Computed values

TiGeO$_{4}$ (I$\bar{4}$m2), -3% biaxial strain in (001), no Poisson relaxation; SCAN+rVV10; E$_{strain}$: 37.83 meV/atom; avg. in-plane stress (+ = tension): -18.11 GPa
InScY$_{2}$N$_{4}$ (Pmm2), uniaxial strain ε = -1.2% along [001]; MACE-MPA-0+D3(BJ) (machine-learned potential); E$_{strain}$: 1.917 meV/atom; uniaxial stress (tension positive): -3.898 GPa
Zn$_{3}$Hg$_{4}$Se$_{2}$Te$_{5}$ (R3m), +2.4% biaxial strain in (11$\bar{2}$0), no Poisson relaxation; r2SCAN meta-GGA; E$_{strain}$: 11.17 meV/atom; avg. in-plane stress (+ = tension): 2.297 GPa
AlInSc$_{2}$N$_{4}$ (Cmmm), -1% equibiaxial strain in (100); r2SCAN meta-GGA; E$_{strain}$: 3.567 meV/atom; avg. in-plane stress (+ = tension): -4.979 GPa
AcCsF$_{4}$ (P4/mmm), uniaxial strain ε = +2% along [001]; SevenNet-l3i5 (machine-learned potential); E$_{strain}$: 1.554 meV/atom; uniaxial stress (tension positive): 1.149 GPa
wurtzite ZnTe (P6$_{3}$mc), +1% equibiaxial strain in (11$\bar{2}$0); MACE-MPA-0 (machine-learned potential); E$_{strain}$: 1.539 meV/atom; avg. in-plane stress (+ = tension): 0.823 GPa
Sn$_{2}$AgMgSr (I$\bar{4}$m2), uniaxial strain ε = -3% along [001]; r2SCAN+D3(BJ)+SOC (remark: doubtful); E$_{strain}$: 6.324 meV/atom
rock-salt ZrN (Fm$\bar{3}$m), -1.6% equibiaxial strain in (111); MACE-MPA-0 (machine-learned potential); E$_{strain}$: 7.966 meV/atom; avg. in-plane stress (+ = tension): -6.626 GPa